tetragonal B1 Pd2 [I4/mcm, tetragonal], on the lattice of Co2B / revTPSS / calculated band gap: 0.0 eV
orthorhombic ordered RbTa0.5Nb0.5O3 [Imm2, orthorhombic], +1.12% shear strain between [010] and [100] / PBEsol / mean electron effective mass: 0.48 m_e
tetragonal Mo1 Nb3 Ru2 [P4/mmm, tetragonal], +2% biaxial strain in the (001) plane, other dimensions held / r2SCAN / density of states within about 0.2 eV of the Fermi level: 0.765 states/eV per atom / energy relative to the unstrained cell: 20.34 meV/atom / mean in-plane stress, positive in tension: 10.20 GPa
orthorhombic Mg3 Mo1 N4 [Pmn21, orthorhombic], +0.75% biaxial strain in the (010) plane / HSE06 / lattice constant a: 6.761 Å / lattice constant b: 5.766 Å / lattice constant c: 5.264 Å / density: 3.640 g/cm³ / mean distance to the nearest neighbour: 1.932 Å / shortest distance from Mo to its first shell of neighbours: 1.835 Å